Calculated properties

compound & space group & case & theory & remark & result \\
\hline
near-surface outward diffusion of atomic S in the Sc-terminated ScSi(010) slab & - & axes c < a < b, 1.7 S atoms/nm², from the most stable site within 2.15 Å below the surface to the most stable surface site & BEEF-vdW on rescaled rev-vdW-DF2 geometries & not checked against measurements; run without spin, though it may be magnetic; metastable, as a structure with a displaced host atom lies over 1 eV lower; a whole plane shifted sideways, so it may depend on the slab's size; a lower route may have been missed; the saddle leads to a state with a displaced host atom; not the effective barrier, as the route passes a lower minimum that would trap the atom & saddle-point energy relative to the initial site, ZPE not included 0.02 eV \\
TiO$_{2}$(001) (anatase, hydroxylated, terminal OH at 4.7 nm⁻²) & - & surface O atom (bonded to 2 Ti, and to Hf of the adsorbate; 1.4 Å below the adsorbate-free surface's top heavy atom) beside intact adsorbed Hf(OMe)4, adsorption density 0.78 nm⁻² & r2SCAN on r2SCAN+rVV10 geometries & the real surface's full reconstruction is left out & atoms-in-molecules (AIM) charge on O in the ground state -1.18 e; O Bader charge (core-hole state, incl. hole charge) -0.76 e \\
amorphous In-Ga-Zn oxide (In:Ga:Zn = 2:1:1) & - & O atom (neighbours Zn at 2.05 Å (which has 4 O), In at 2.15 Å (6 O), In at 2.17 Å (6 O), In at 2.20 Å (3 O); 3.39 Å from the defect) at an O vacancy (charge 0; the missing O was bonded to 1 In and 2 Ga; nearest metals In at 1.5 Å, Ga at 1.7 Å, Ga at 2.8 Å, Zn at 3.2 Å and Zn at 3.3 Å) & LAK with a full core hole on r2SCAN geometries & such values missed their lab check; a learned potential made the glass & O K-edge XANES onset shift (same atom, with defect minus without) -0.05 eV; shift of the intensity-weighted mean energy of the O K-edge absorption vs. the same atom with the defect absent -0.20 eV \\
amorphous indium gallium oxide with an atomic In:Ga ratio of 1:5 & - & O atom (bonded to 3 Ga; 3.15 Å from the defect) at an O vacancy (charge +2; the missing O was bonded to 1 In and 2 Ga; nearest metals In at 2.3 Å, Ga at 2.5 Å, Ga at 2.9 Å, Ga at 3.1 Å and Ga at 3.3 Å) & r²SCAN & such values missed their lab check; a learned potential made the glass; includes a lasting rearrangement of the glass & ¹⁷O C_Q 6.07 MHz; asymmetry parameter of the nuclear quadrupole interaction 0.14 \\
aluminum interstitial in amorphous As$_{2}$Se$_{3}$ & - & charge +3, Fermi level at the gap centre, ⟨lowest-energy site⟩ averaged over the simulation cells & PBEsol on r2SCAN geometries & not checked against measurements; a learned potential made the glass; the guest binds to a flaw of the glass in some cells & dissolution energy relative to bulk Al -0.28 eV; incorporation energy relative to an isolated Al atom -4.09 eV \\
wurtzite GaN & P63mc & Si on Ga's site next to a vacancy of Ga, charge -1, C1 symmetry, local vibrational mode: the 5th highest of 6 found about its light atoms, in a phonon gap & r²SCAN & the defect has a further local mode, which wasn't calculated & mode kinetic energy fraction on the defect Si 0.39; mode kinetic energy fraction on N at 1.79 Å from the defect's Si 0.10; fraction of the mode's kinetic energy on an N atom 1.80 Å from the defect's Si (larger fraction of 2 such atoms) 0.09; mode kinetic energy fraction on N at 1.69 Å from the defect's Si 0.07; fraction of the mode's kinetic energy on an N atom 1.80 Å from the defect's Si (smaller fraction of 2 such atoms) 0.04; fraction of the mode's kinetic energy on a nearby N atom (larger contribution of 2 such atoms) 0.04 \\
amorphous In-Ga oxide (In:Ga = 1:2) & - & Ga atom (bonded to 4 O; to 5 O without the defect; 3.11 Å from the defect) at interstitial H (charge -1; as a hydroxyl; nearest metals Ga at 2.4 Å, In at 2.6 Å, Ga at 2.7 Å, Ga at 2.8 Å and Ga at 3.1 Å) & r²SCAN & not checked against measurements; a learned potential made the glass; metals trap two of the electrons, and in HSE06 such forms are almost never as stable as charge +1; includes a lasting rearrangement of the glass; without the cell's charged background, about 0.2 eV higher per unit of positive charge; with the core hole its sign may differ & initial-state Ga 1s binding energy relative to the average for gallium in the defect-free film 0.16 eV; initial-state Ga 1s core-level binding energy shift relative to the same atom in the defect-free structure 0.03 eV \\
Pt(MeCp)Me3 adsorbed on amorphous HfO2 with 6.7 F per nm² & - & coverage 0.84 per nm², intact & HSE06-D3//r2SCAN+rVV10 & not checked against measurements; one small patch, and a learned potential made the glass; the surface is metastable, as it has a lower form & adsorption energy E$_{ads}$ (negative = exothermic) -1.36 eV \\
amorphous In-Ga-Zn oxide (In:Ga:Zn = 3:2:1) & - & In atom (bonded to 6 O; to 5 O without the defect; 2.69 Å from the defect) at interstitial H (charge +1; as a hydroxyl; nearest metals Ga at 2.4 Å, Zn at 2.7 Å, In at 2.7 Å, Ga at 2.8 Å and In at 3.2 Å) & LAK on r2SCAN geometries & such values missed their lab check, which had only other elements; a learned potential made the glass & QCC C_Q for In-115 286 MHz \\
the reaction AlI3* → AlI2* + I* on Al-terminated γ-TiAl(110) precovered with 3.7 CH3CH(CH3)O per nm² & - & 1.37 nm² cell & optB88-vdW//rev-vdW-DF2 & the same calculation in rev-vdW-DF2 missed its lab check on clean surfaces' barriers; the saddle has no imaginary mode on a rigid slab; the layer rearranges into a higher form than its reference, and a lower one may exist; the search may have missed a lower arrangement of the layer; the barrier may be too low, as DFT didn't follow the whole path; an earlier saddle may be higher; the clean surface's value is doubtful & TS energy shift, covered minus clean surface, gas-referenced 1.64 eV \\
amorphous gallium zinc oxide with an atomic Ga:Zn ratio of 1:5 & - & H atom (neighbours Zn at 1.62 Å (which has 3 O), Zn at 1.68 Å (3 O); nearest O at 2.57 and 2.81 Å) at an O vacancy holding one H (charge +1; as H on metal; the missing O was bonded to 1 Ga and 2 Zn; nearest metals Zn at 1.7 Å, Zn at 1.8 Å, Ga at 2.9 Å, Zn at 3.0 Å and Zn at 3.5 Å) & HSE06 on r2SCAN geometries & such values missed their lab check, which had only other elements; a learned potential made the glass & ²H quadrupole coupling C_Q (eQV_zz/h) 0.094 MHz; asymmetry parameter of the nuclear quadrupole interaction 0.09 \\
ordered Hf$_{0.5}$Zr$_{0.5}$O$_{2}$ & Pc, No. 7 & $\mathrm{Pt_{Hf}}$, polar orthorhombic phase, Hf and Zr in alternate (001) planes, charge -1, spin 1/2, about C1 symmetry, nucleus: Pt with 5 O at 2.02 to 2.20 Å, part of the defect and with the most spin & PBEsol on HSE06 geometries & transition-metal guests' couplings missed their lab check; much of the isotropic part may be the PAW potential's error; the orbital term is left out, and may be large & isotropic hfcc for ¹⁹⁵Pt 1809 MHz \\
gas-phase dissociation Hf(OMe)4(thf) → Hf(OMe)4 + THF & - & thf: tetrahydrofuran & PBE0-D3(BJ)//ωB97X-D3(BJ) & not checked against measurements & energy required to break the bond at T = 0 K 0.47 eV \\
amorphous indium zinc oxide with an atomic In:Zn ratio of 2:1 & - & nearest metal to an H on metal at interstitial H (charge -1) & LAK ΔSCF on r2SCAN geometries & not checked against measurements; a learned potential made the glass; some sites aren't minima in HSE06; some sites include a lasting rearrangement of the glass; most sites probably have a lower form & 1σ scatter in ΔE$_{B}$(In 3d) over 17 sites where the atom is In 0.18 eV \\
amorphous Ga2O3 & - & O atom (neighbours Ga at 1.86 Å (which has 4 O), Ga at 1.88 Å (5 O), Ga at 1.95 Å (5 O)), defect-free, quenched sample 6 & r²SCAN & not checked against measurements; a learned potential made the glass & initial-state O 1s binding energy relative to the average for oxygen in the defect-free film 0.32 eV \\
AlH2(dmap) adsorbed on Al/Cu-terminated η2-CuAl(001) (axes b < c < a) & - & dmap: 1-dimethylamino-2-propoxide & rev-vdW-DF2 & this method missed its lab check & E$_{ads}$ (negative if bound) -2.67 eV; E$_{form}$ (ref. Al(s), CH$_{4}$(g), H$_{2}$O(g), NH$_{3}$(g), H$_{2}$(g)) 1.06 eV \\
N substituting for O, with H added, near the a-HfO$_{2}$/a-In$_{2}$O$_{3}$ interface & - & 5.5 Å into the a-In$_{2}$O$_{3}$ from interface 1 & HSE06 & one site in one model; the passivant doesn't stay bonded at the defect & spin-only total magnetic moment of the supercell, charge state +6 0.00 μB \\
zinc-blende InP & F-43m & Pt on In's site, charge +1, spin 1, about Cs symmetry, nucleus: In with 4 P at 2.55 to 2.61 Å, 4.17 Å from the atom with the most spin & HSE06 & the ground state is unsure; the isotropic part lacks core polarization & principal ¹¹⁵In hyperfine coupling constant of smallest magnitude 43.9 MHz; principal ¹¹⁵In hyperfine coupling constant of intermediate magnitude 44.7 MHz; principal ¹¹⁵In hyperfine coupling constant of largest magnitude 64.4 MHz \\
hafnium diboride & P6/mmm, No. 191 & $\mathrm{Re_{Hf}}$ & optB86b-vdW on r2SCAN geometries & not checked against measurements; may not be converged with the cell's size & defect formation energy of dissolved Re, chemical potentials fixed by bulk Re and bulk Hf 4.02 eV \\
surface step SiHN(C(CH$_{3}$)(NCH$_{3}$))(CH$_{3}$)* → SiN(C(CH$_{3}$)(NCH$_{3}$))(CH$_{3}$)* + H* on the Ni/Si-terminated NiSi(010) surface (axes b < a < c) & - & - & harmonic transition-state theory on r2SCAN+rVV10//rev-vdW-DF2 & the same calculation in rev-vdW-DF2 missed its lab check on barriers & decadic logarithm of the forward rate coefficient in s⁻¹ at 200 °C 7.4; decadic logarithm of the forward rate coefficient in s⁻¹ at 300 °C 8.5; decadic logarithm of the forward rate coefficient in s⁻¹ at 400 °C 9.3; common logarithm of the rate constant of the back reaction in s⁻¹ per site, at 300 °C and unit coverages 5.3 \\
ZnO (hexagonal, P63mc) with 6.25% Ge occupancy on the Zn site (2.6×10²¹ cm⁻³) & - & dopants neutral and periodically arranged, cell fixed at undoped r2SCAN, Wyckoff site symmetry m, no SOC & HSE06 on r2SCAN geometries & not checked against measurements & computed ⟨E⟩ − E$_{VBM}$ of the Ge s gap level 1.32 eV; computed lower bound of the Ge s defect band in the gap, referenced to the VB edge 1.28 eV; computed upper edge of the Ge s impurity band in the gap, above the VBM 1.41 eV; Ge s defect-level occupancy in the gap 100 %; Ge localization of the in-gap Ge-s level 31 % \\
F/AlN(0001) at θ = 0.75 F per surface Al & - & surface F atom (bonded to Al, and to B of the adsorbate; level with the adsorbate-free surface's top heavy atom) beside intact adsorbed BCl3, adsorption density 1.00 nm⁻² & HSE06 ΔSCF on r2SCAN+rVV10 geometries & its lab check passed, but had no case like this; the slab has an unscreened polarization field; the slab's own field lowers the top's lines by roughly 0.55 eV against the substrate's; a bond of the surface opens & BE(F 1s) relative to E$_{vac}$ of the surface prior to adsorption (single-line experimental calibration) 694.13 eV \\
alpha-aluminium trifluoride & - & $\mathrm{Ar_{i}}$ & HSE06 & - & Ar–F nearest-neighbour bond length for charge +1 2.06 Å; Ar–F nearest-neighbour bond length for charge 0 2.39 Å \\
clean Al(111) surface & - & Si atom (in Cl5Si2; bonded to 2 Cl and Si, and to Al of the surface) of reacted Si2Cl6 (split into Cl5Si2 (on Al) and Cl (on Al)), adsorption density 0.91 nm⁻² & r2SCAN+rVV10 & other products may be lower & length of the shortest silicon–chlorine bond 2.08 Å; maximum bond distance r$_{max}$(Si–Cl) 2.19 Å; Si–Si bond length 2.38 Å; interatomic distance of the Si-Al bond (adsorbate to substrate) 2.50 Å; height relative to the topmost heavy atom of the surface before adsorption 2.6 Å \\
cobalt-containing Σ = 7 (321)[$\bar{1}$11] symmetrical tilt boundary in face-centred cubic Ir & - & substitutional solute on the Ir site, 1.21 atoms nm⁻² & r²SCAN & - & nearest-neighbour Co–Ir spacing (minimum) 2.69 Å; q$_{Bader}$(Co solute) 0.62 e; GB expansion along the plane normal, referenced to the clean GB -0.02 Å; Co solute magnetic moment 1.99 μB \\
reaction Al(CH3)(Cp)* → Al(Cp)* + CH3* on Ni2Al3(10-11) & - & - & non-spin-polarized r2SCAN+rVV10//rev-vdW-DF2 & the same calculation in rev-vdW-DF2 missed its lab check; these minima needn't be the lowest & E$_{a}$ (forward, from the last local minimum before the TS) 0.217 eV; transition-state energy relative to the local minimum just after it on the reaction path 0.056 eV \\
Y at the [1$\bar{2}$10](10$\bar{1}$2) STGB in hcp Ru (tilt axis [1$\bar{2}$10], boundary plane (10$\bar{1}$2)) & - & 0.69 nm² per solute atom & RPBE & only its sign in r2SCAN was checked against measurements & Δ(2γ_int) per solute atom in the Rice-Wang model, solute in the as-cleaved position (negative = embrittling) -0.84 eV \\
Ga vacancy near the interface of coherently strained Al$_{0.25}$Ga$_{0.75}$N on GaN(0001) & - & 3.6 Å deep in GaN from interface 1, the Ga-polar (0001) face of GaN in contact with Al$_{0.25}$Ga$_{0.75}$N, 4-fold N coordinated & HSE06 & one site in one model; this method missed its lab check & energy of the 0/-1 transition level relative to the valence-band edge of GaN 1.39 eV; trap level (0/-1) below E$_{C}$ of GaN 1.82 eV; energy of the 0/-1 transition level relative to the valence-band edge of Al$_{0.25}$Ga$_{0.75}$N 1.64 eV; trap level (0/-1) below E$_{C}$ of Al$_{0.25}$Ga$_{0.75}$N 2.08 eV; energy of the -1/-2 transition level relative to the valence-band edge of GaN 1.81 eV; trap level (-1/-2) below E$_{C}$ of GaN 1.40 eV \\
a-Al$_{2}$O$_{3}$ surface at a coverage of 7.2 OH/nm² & - & those unreacted O-H bonds that were held in place (7 per cell) around the step O-H* + SiMe3(NMe2) → O-SiMe3* + HNMe2, supercell cross-section 1.1 nm² & finite-field PBEsol & not checked against measurements; one small patch, and a learned potential made the glass; the product may have lower forms; each bond is taken as a local mode & sum of the infrared intensities of their stretching vibrations after the step, for light polarized along the surface normal 219 km/mol \\
reaction Al(iPr-amd)(CH3)2* → Al(CH3)2* + iPr-amd* on Al/Cu-terminated θ-CuAl2(101) & - & iPr-amd: N,N'-diisopropylacetamidinate & RPBE//rev-vdW-DF2 & this method puts whole depositions too far uphill & Δ$_{r}$E for separately adsorbed species -0.27 eV \\
step in which adsorbed NH$_{3}$ and adsorbed O react to give adsorbed NH$_{2}$ and adsorbed OH on Si/Ti-terminated Ti$_{5}$Si$_{3}$(0001) & - & - & r2SCAN+rVV10//rev-vdW-DF2 & not checked against measurements; run without spin, with rev-vdW-DF2's change with spin added; the program warned about an electronic state; an adsorbed atom has sunk below the surface & Δ$_{r}$E for separately adsorbed species 0.78 eV \\
TiN/o-ZrO$_{2}$/TiN stack in short circuit ((001)-oriented Pca2_1 film, Ti-terminated (111) electrodes) & - & 8 cation planes thick, rock-salt TiN strained to fit the film, abrupt single-domain model, polarization counted from cubic fluorite, with 1/2 O added for each outermost cation at its top interface, polarized toward the top interface, at the interface that the polarization points toward & r2SCAN+rVV10 & not checked against measurements; the film reconstructed here & number of contacts from film O to electrode Ti, normalized by interface area 33.8 per nm²; shortest O(film)–Ti(electrode) distance 2.01 Å; average O(film)–Ti(electrode) contact distance 2.18 Å; number of contacts from film Zr to electrode Ti, normalized by interface area 22.5 per nm²; shortest Zr(film)–Ti(electrode) distance 2.94 Å; average Zr(film)–Ti(electrode) contact distance 3.28 Å \\